{"compound": "tetragonal SnNi12Sb3", "space_group": "P4/mmm", "system": "Sn-119 Mossbauer data", "method": "r²SCAN", "isomer shift against CaSnO3 or SnO2 (Sn) [mm/s]": 1.37, "quadrupole splitting (Sn) [mm/s]": 0.02, "field gradient Vzz (Sn) [×10²¹ V/m²]": -0.27, "field gradient's asymmetry (Sn)": 0.00}
{"compound": "Zr6VRu5", "space_group": "Immm", "method": "r²SCAN", "states at the Fermi level per eV per atom of its element (Zr 4d)": 0.34, "states at the Fermi level per eV per atom of its element (V 3d)": 0.45, "states at the Fermi level per eV per atom of its element (Ru 4d)": 0.20}